{"formula": "amorphous SiO2 with 4.1 OH/nm²", "case": "band of the Si-O stretch of O bonded to Hf and Si (mixed with the symmetric Hf-O stretch of O bonded to Hf and Si; the higher in wavenumber of 2 such; one mode per cell) at the reacting site after the step O-H* + O-HfBr3* → (O)2HfBr2* + HBr (earlier: HfBr4 binds at O-H and loses Br as HBr), A_cell = 1.5 nm²", "xc": "r2SCAN+rVV10", "remark": "one small patch, and a learned potential made the glass; the product may have lower forms", "mean internuclear distance r of the bonds taking part in the stretch [Å]": 1.618, "bond-projected interatomic force constant in Cartesian coordinates [eV/Å²]": 24.2, "proportion of the band due to the named motion [%]": 54}